DFT results

When CuPt4Fe3 in P4/mmm is calculated with r²SCAN, the formation energy from the elements is -0.31 eV per atom. We ran r2SCAN+U on ScMoO2 in C2/c and found that its formation energy from the elements is -2.59 eV per atom. We ran r2SCAN+rVV10 on BiSnIn in I41md and found that its formation energy from the elements is 0.04 eV per atom. We ran vdW-DF3-opt2 on 1T-RhTe2 in P-3m1 and found that its formation energy from the elements is -0.38 eV per atom. When ZnTi3N in Cmcm is calculated with r²SCAN, the formation energy from the elements is -1.00 eV per atom. When Zr2NiCu in P21/m is calculated with r²SCAN, the formation energy from the elements is -0.29 eV per atom. We ran r²SCAN on Cd5OS4 in I-4m2 and found that its formation energy from the elements is -0.85 eV per atom. When GaSr2 in Pnma is calculated with r2SCAN+rVV10, the formation energy from the elements is -0.31 eV per atom. When ZrZn2Ge2 in Cmcm is calculated with r2SCAN+rVV10, the formation energy from the elements is -0.38 eV per atom. We ran HSE on W2CuLaO8 in P-1 and found that its formation energy from the elements is -2.31 eV per atom. We ran r2SCAN+rVV10 on Ba2ThS4 in Pbam and found that its formation energy from the elements is -2.42 eV per atom. When Mo3RaO10 in P21/c is calculated with r2SCANh, the formation energy from the elements is -2.31 eV per atom. We ran r²SCAN on TiPt in P-3m1 and found that its formation energy from the elements is -0.96 eV per atom. When ScHf2NbCo8 in R3m is calculated with r²SCAN, the formation energy from the elements is -0.20 eV per atom. When cubic CdO2 in Pa-3 is calculated with r²SCAN, the formation energy from the elements is -0.67 eV per atom. When AlSc2Si in Amm2 is calculated with r²SCAN, the formation energy from the elements is -0.66 eV per atom. When Ni4Sb3Te5 in R3 is calculated with r2SCAN+rVV10, the formation energy from the elements is -0.20 eV per atom. When V2HfO7 in Pa-3 is calculated with HSE, the formation energy from the elements is -2.82 eV per atom. When AcB6 in Pm-3m is calculated with r²SCAN, the formation energy from the elements is -0.61 eV per atom. We ran r²SCAN on Fe12Re17 in I-43m and found that its formation energy from the elements is 0.08 eV per atom. We ran r²SCAN on Co8Pt3 in C2/m and found that its formation energy from the elements is -0.07 eV per atom. When V4TaSb4 in I4/m is calculated with r2SCAN+rVV10, the formation energy from the elements is -0.23 eV per atom. We ran r2SCAN+rVV10 on beta-AlNaO2 and found that its formation energy from the elements is -2.84 eV per atom. Experimentally, AlNaO2 (Pna21) has a formation enthalpy of -1133 kJ/mol (298 K). We ran HSE on InAgTeS in I212121 and found that its formation energy from the elements is -0.46 eV per atom. We ran r²SCAN on Ta2Bi4O11 in P-1 and found that its formation energy from the elements is -2.10 eV per atom. We ran r²SCAN on silinaite (NaLiSi2O5·2H2O) and found that its formation energy from the elements is -2.09 eV per atom. When CsSnS3 in P-1 is calculated with rev-vdW-DF2, the formation energy from the elements is -0.77 eV per atom. We ran r2SCAN+rVV10 on In3AsS3 in Cm and found that its formation energy from the elements is -0.58 eV per atom. We ran r²SCAN on BeZnSi2P4 in I-4 and found that its formation energy from the elements is -0.42 eV per atom. When La2TeBr2 in R-3m is calculated with r2SCAN+rVV10, the formation energy from the elements is -1.95 eV per atom. When NbZrB3 in Cmcm is calculated with r²SCAN, the formation energy from the elements is -0.95 eV per atom. When In2AuNa in Cmcm is calculated with optB86b-vdW, the formation energy from the elements is -0.30 eV per atom.